C2Cl3N (Cmc21), at 3 GPa by r2SCAN -> calculated lowest direct bandgap 4.746 eV
C6H6Cl2N2O (P-1) by r2SCAN+D3(BJ) -> formation energy per atom -0.24 eV per atom
Rh2MnIn (P4/mmm) by vdW-DF2 -> calculated band gap Eg 0.00 eV
C6H10Br2HgN2S4 (P-1), 1.5 GPa by HSE06+D3 -> calculated lowest direct bandgap 4.042 eV
Pt2Pd3Cu (P4/mmm) by PBEsol -> formation energy per atom -0.05 eV per atom
K2AgAuTe2 (P-6m2) by r2SCAN+D3(BJ)-ATM -> atomic volume 30.7 A^3/atom
SnSi5C6 (R3), uniaxially strained by -2% along [0001] by PET-OMAD-S (machine-learned potential) -> total energy per atom referenced to zero strain 6.448 meV per atom, uniaxial stress (tension positive) -9.353 GPa
Y4Cu2ZnGa (R-3m) by HSE06 -> calculated band gap Eg 0.00 eV
vanadium pentoxide (Pnma) by PBEsol -> 50th-percentile optical transition energy 5.689 eV
bismuth trifluoride (P6_3/mmc) by LDA -> 50th-percentile optical transition energy 7.378 eV
Ta7Co6 mu phase by SevenNet-l3i5 (machine-learned potential) -> atomic volume 14.4 A^3/atom
ordered W1.5Mo0.5CuAl5 (P4/mmm) by EAM (force field) -> Hill shear modulus 30.96 GPa, Hill-averaged Young's modulus 85.06 GPa, C11 195.0 GPa, C12 63.17 GPa, C13 94.53 GPa, C33 125.9 GPa
LaCN2Cl (P2_1/m), -1.2% (001) biaxial strain by PBEsol -> static dielectric constant κ 13.2
CuNiO2 (R-3m) by MS0 -> density of states N(E) averaged over approximately EF ± 0.2 eV 0.423 states/eV per atom, ⟨vF⟩ 2.782 10⁵ m/s, spin polarization near EF 100 %, largest local magnetic moment (spin contribution) 1.156 μ_B
Mg5S3Se2 (Cm) by PBEsol -> CBM effective mass 0.22 mₑ
ordered Sn0.4Ge0.6S0.2Se0.8 (R3m) by r2SCAN -> calculated lowest direct bandgap 0.449 eV
Mg2LuSbO6 (C2/m) by HSE06 -> calculated lowest direct bandgap 4.305 eV, 50th-percentile optical transition energy 11.24 eV
ordered GeSe0.5Te0.5 (Cm), -1.5% (001) biaxial strain by r2SCAN0 -> calculated lowest direct bandgap 1.622 eV
Co4RhVS8 (R3m) by r2SCAN -> density of states N(E) averaged over approximately EF ± 0.4 eV 0.615 states/eV per atom
Ti2N2O (P-3m1) by PBEsol (remark: doubtful: the gap is so narrow that the bands may be inverted) -> harmonic average of the effective mass of holes over crystal directions 0.229 mₑ
AlB2 (P6/mmm), +1% uniaxial strain along [11-20] by HSE12s -> atomic volume 8.5 A^3/atom
Sc3Cd2In (P4/mmm) by HSE06 -> calculated band gap Eg 0.00 eV
Nb3Co4Ge2Si2 (Immm) by MACE-MPA-0 (machine-learned potential) -> atomic volume 13.6 A^3/atom
NiB2SiO6 (R-3) by HSE06 (remark: doubtful: it includes the strain energy of another functional's geometry) -> formation energy per atom -2.40 eV per atom